Computed values

Formula & System & Theory & Remark & Result \\
\hline
amorphous In-Ga-Zn oxide (In:Ga:Zn = 1:1:2) & Zn atom (bonded to 4 O at 1.93 to 2.11 Å) (the higher in coupling of 2 such), defect-free, quenched sample 2 & r2SCAN with semicore states & such values missed their lab check; a learned potential made the glass; the sign means little, as η is near 1 & quadrupole coupling C_Q of ⁶⁷Zn 20.1 MHz \\
amorphous In-Zn-O with In:Zn = 1:3 & Zn atom (neighbours O at 1.93, 1.95 and 1.97 Å; H at 1.61 Å; nearest metal Zn at 2.60 Å; 1.61 Å from the defect) at interstitial H (charge -1; as H on metal; nearest metals Zn at 1.6 Å, Zn at 1.9 Å, In at 2.7 Å, Zn at 2.9 Å and Zn at 2.9 Å) & HSE06 on r2SCAN geometries & such values missed their lab check; a learned potential made the glass; usually not the lowest form at this charge; includes a lasting rearrangement of the glass & quadrupole coupling C_Q of ⁶⁷Zn 18.1 MHz; field-gradient asymmetry η 0.54 \\
amorphous In-Ga-Zn-O (In:Ga:Zn = 2:1:1) & Zn atom (bonded to 4 O; 3.11 Å from the defect) at interstitial H (charge +1; as a hydroxyl; nearest metals Zn at 2.3 Å, Zn at 2.3 Å, In at 2.6 Å, Ga at 2.8 Å and In at 3.0 Å) & HSE06 on r2SCAN geometries & such values missed their lab check; a learned potential made the glass & quadrupole coupling C_Q of ⁶⁷Zn 9.3 MHz \\
amorphous In-Ga-Zn-O (In:Ga:Zn = 1:1:4) & Zn atom (bonded to 4 O; to 5 O without the defect; 2.42 Å from the defect) at an O vacancy (charge 0; the missing O was bonded to 2 In and 2 Zn; nearest metals In at 1.8 Å, In at 2.2 Å, Zn at 2.4 Å, Zn at 3.0 Å and Zn at 3.4 Å) & r²SCAN & such values missed their lab check; a learned potential made the glass; it may ionize in a larger cell; the sign means little, as η is near 1 & quadrupole coupling C_Q of ⁶⁷Zn -13.7 MHz; field-gradient asymmetry η 0.91 \\